Simulation summary

Within r²SCAN, the (100) TaHfVC3 surface (space group I4mm) (t_film = 6.3 Å) is found to have a WF of 4.03 eV.
Within r2SCAN+SOC, the (11-20) BiCa2S surface (space group R-3m) (t_film = 4.0 Å) (remark: doubtful) is found to have a WF of 3.21 eV.
the (110) InPdPtZr surface (space group F-43m) (t_film = 9.3 Å) was studied in r2SCAN+SOC, where its WF equals 4.06 eV.
Within HSE06, a (101) film of MgSc4Ag (about 13 Å thick, with Y for the outermost Sc) is found to have a WF of 2.98 eV.
Within WC, the (11-20) Sn2In2AuSb surface (space group R-3m) (t_film = 5.4 Å) is found to have a WF of 4.03 eV.
the (10-10) PtCaGe surface (space group P-62m) (t_film = 18.2 Å) was studied in HSE06, where its WF equals 2.83 eV.
The (010) surface of Ba2Ir2BGe2 (space group C2/m) (4.3 Å film) was studied in HSE06, where its WF equals 3.67 eV.
Within vdW-DF2, the (0001) surface of Mg3ZnAl3 (space group P63/m) (11.7 Å film) is found to have a WF of 3.91 eV.
Within HSE03, the (010) InIr surface (space group C2/m) (t_film = 8.9 Å) is found to have a WF of 4.62 eV.
The (100) surface of BaCuBi (space group I41md) (9.4 Å film) was studied in r²SCAN, where its WF equals 2.76 eV.
A (111) film of Y2Ni6B (about 9 Å thick (on the ordered crystal's own axes), with Dy for the outermost Y) was studied in GGA-PBEsol, where its WF equals 3.68 eV.
Within r²SCAN, the (100) Sn2Pb2SeTe3 surface (space group C2/m) (t_film = 7.3 Å) is found to have a WF of 4.69 eV.
The (10-10) surface of Ca2Cu3Ga (space group P63/mmc) (4.6 Å film) was studied in HSE06, where its WF equals 2.63 eV.
the (100) CrV8 surface (space group I4/mmm) (t_film = 17.7 Å) was studied in LDA, where its WF equals 4.06 eV.
Within GGA-PBEsol, the (100) Ga3CuBa surface (space group I4mm) (t_film = 8.8 Å) is found to have a WF of 3.43 eV.
A (0001) thin film of Ga2PAs (approximately 13 Å thick) was studied in WC, where its WF equals 4.15 eV.